Simulation summary

| compound | space group | measured | method | result |
|---|---|---|---|---|
| NaCaF4 | C2/m | - | r2SCAN shifted to the HSE06 gap | refractive index n (λ → ∞) 1.74; ε∞ 3.04; refractive index at a wavelength of 589 nm 2.03; static electronic birefringence 0.897; birefringence Δn at 589 nm 1.501; threshold energy for direct absorption of 1 per micrometer 2.69 eV |
| MgNiCm2O6 | R-3 | - | r2SCAN+U shifted to the HSE06 gap | refractive index n (λ → ∞) 2.43; ε∞ 5.88; refractive index at a wavelength of 589 nm 2.59; static electronic birefringence 0.054; birefringence Δn at 589 nm 0.069; Abbe coefficient 9.2 |
| CdCr2SnO6 | R3 | - | r2SCAN+U shifted to the HSE06 gap | refractive index n (λ → ∞) 2.13; ε∞ 4.52; refractive index at a wavelength of 589 nm 2.19; static electronic birefringence 0.035; birefringence Δn at 589 nm 0.036; Abbe coefficient 26 |
| C12H24CaCl2N6O7 | C2 | - | r2SCAN+rVV10 shifted to the HSE06 gap | refractive index n (λ → ∞) 1.64; ε∞ 2.68; refractive index at a wavelength of 589 nm 1.66; static electronic birefringence 0.126; birefringence Δn at 589 nm 0.135; Abbe coefficient 44 |
| Cs2AgZn2F7 | I4/mmm | - | r2SCAN shifted to the HSE06 gap | refractive index n (λ → ∞) 1.58; ε∞ 2.49; refractive index at a wavelength of 589 nm 1.59; static electronic birefringence 0.001; birefringence Δn at 589 nm 0.001; Abbe coefficient 72 |
| LaTaN3 | Cm | - | r2SCAN shifted to the HSE06 gap | refractive index n (λ → ∞) 2.89; ε∞ 8.36; refractive index at a wavelength of 589 nm 3.20; static electronic birefringence 0.099; birefringence Δn at 589 nm 0.112; threshold energy for direct absorption of 1 per micrometer 2.43 eV |
| LiPbBiCl6 | P-31c | - | r2SCAN shifted to the HSE06 gap + SOC | refractive index n (λ → ∞) 2.10; ε∞ 4.40; refractive index at a wavelength of 589 nm 2.22; static electronic birefringence 0.022; birefringence Δn at 589 nm 0.019; threshold energy for direct absorption of 1 per micrometer 2.81 eV |
| Cs2SnTe3O12 | R-3m | - | r2SCAN shifted to the HSE06 gap | refractive index n (λ → ∞) 1.86; ε∞ 3.46; refractive index at a wavelength of 589 nm 1.90; static electronic birefringence 0.021; birefringence Δn at 589 nm 0.021; Abbe coefficient 27 |
| ScPoI | Pmmn | - | r2SCAN+rVV10 shifted to the HSE06 gap | refractive index n (λ → ∞) 2.90; ε∞ 8.40; refractive index at a wavelength of 589 nm 3.60; static electronic birefringence 0.475; birefringence Δn at 589 nm 1.056; threshold energy for direct absorption of 1 per micrometer 1.56 eV |
| BaCaZnSb2 | Cmc21 | - | r2SCAN+rVV10 shifted to the HSE06 gap | refractive index n (λ → ∞) 3.33; ε∞ 11.1; refractive index at a wavelength of 589 nm 4.31; static electronic birefringence 0.080; birefringence Δn at 589 nm 0.400; threshold energy for direct absorption of 1 per micrometer 0.88 eV |
| aluminum sulfide | C2/m | - | r2SCAN shifted to the HSE06 gap | refractive index n (λ → ∞) 2.34; ε∞ 5.48; refractive index at a wavelength of 589 nm 2.43; static electronic birefringence 0.016; birefringence Δn at 589 nm 0.025; threshold energy for direct absorption of 1 per micrometer 3.72 eV |
| Na2LiNpCl8 | P2/m | - | r2SCAN+rVV10 shifted to the HSE06 gap | refractive index n (λ → ∞) 1.93; ε∞ 3.72; refractive index at a wavelength of 589 nm 1.79; static electronic birefringence 0.132; birefringence Δn at 589 nm 0.213; threshold energy for direct absorption of 1 per micrometer 1.45 eV |
| Sn(NH2)2F2 | C2/m | - | r2SCAN+rVV10 shifted to the HSE06 gap | refractive index n (λ → ∞) 1.65; ε∞ 2.72; refractive index at a wavelength of 589 nm 1.67; static electronic birefringence 0.105; birefringence Δn at 589 nm 0.117; Abbe coefficient 55 |
| PbCdNiO4 | Imma | - | r2SCAN+U shifted to the HSE06 gap | refractive index n (λ → ∞) 2.20; ε∞ 4.86; refractive index at a wavelength of 589 nm 2.38; static electronic birefringence 0.107; birefringence Δn at 589 nm 0.104; threshold energy for direct absorption of 1 per micrometer 2.32 eV |
| KTl2TmCl6 | R-3 | - | r2SCAN+rVV10 shifted to the HSE06 gap | refractive index n (λ → ∞) 1.81; ε∞ 3.27; refractive index at a wavelength of 589 nm 1.85; static electronic birefringence 0.011; birefringence Δn at 589 nm 0.012; Abbe coefficient 29 |
| BiCdInS4 | Imma | - | r2SCAN+rVV10 shifted to the HSE06 gap | refractive index n (λ → ∞) 2.74; ε∞ 7.51; refractive index at a wavelength of 589 nm 3.00; static electronic birefringence 0.028; birefringence Δn at 589 nm 0.048; threshold energy for direct absorption of 1 per micrometer 2.55 eV |
| Tb2ZrSe5 | Pnma | - | r2SCAN shifted to the HSE06 gap | refractive index n (λ → ∞) 3.04; ε∞ 9.23; refractive index at a wavelength of 589 nm 3.51; static electronic birefringence 0.073; birefringence Δn at 589 nm 0.195; threshold energy for direct absorption of 1 per micrometer 1.97 eV |
| CuTeF6 | P-1 | - | r2SCAN shifted to the HSE06 gap | refractive index n (λ → ∞) 1.78; ε∞ 3.18; refractive index at a wavelength of 589 nm 1.89; static electronic birefringence 0.213; birefringence Δn at 589 nm 0.326; Abbe coefficient 7.2 |
| cesium manganese chloride | Pm-3m | CsMnCl3 (I, R-3m): refractive index 1.7279 (at 546.1 nm, along c) | r2SCAN+U+rVV10 shifted to the HSE06 gap | refractive index n (λ → ∞) 1.79; ε∞ 3.22; refractive index at a wavelength of 589 nm 1.82; Abbe coefficient 39; threshold energy for direct absorption of 1 per micrometer 5.61 eV; calculated absorption onset energy minus bandgap 0.29 eV |
| C9H6N2O | P-1 | - | r2SCAN+rVV10 shifted to the HSE06 gap | refractive index n (λ → ∞) 1.75; ε∞ 3.07; refractive index at a wavelength of 589 nm 1.80; static electronic birefringence 0.337; birefringence Δn at 589 nm 0.389; Abbe coefficient 21 |
| NaLi2BiBr6 | R3 | - | r2SCAN shifted to the HSE06 gap + SOC | refractive index n (λ → ∞) 2.07; ε∞ 4.30; refractive index at a wavelength of 589 nm 2.21; static electronic birefringence 0.032; birefringence Δn at 589 nm 0.043; Abbe coefficient 9.0 |
| C4H4BrCu3N6 | P-1 | - | r2SCAN+rVV10 shifted to the HSE06 gap | refractive index n (λ → ∞) 1.95; ε∞ 3.82; refractive index at a wavelength of 589 nm 2.02; static electronic birefringence 0.220; birefringence Δn at 589 nm 0.232; Abbe coefficient 19 |
| Eu2TiO5 | Pnma | - | r2SCAN shifted to the HSE06 gap | refractive index n (λ → ∞) 1.99; ε∞ 3.96; refractive index at a wavelength of 589 nm 2.04; static electronic birefringence 0.004; birefringence Δn at 589 nm 0.008; Abbe coefficient 24 |
| Ba2Au2HgH6 | C2/m | - | r2SCAN shifted to the HSE06 gap | refractive index n (λ → ∞) 2.77; ε∞ 7.65; refractive index at a wavelength of 589 nm 3.53; static electronic birefringence 0.304; birefringence Δn at 589 nm 1.511; threshold energy for direct absorption of 1 per micrometer 1.48 eV |